Within r²SCAN, SrV2O6 (Pnma) is found to have a formation energy of -2.82 eV/atom.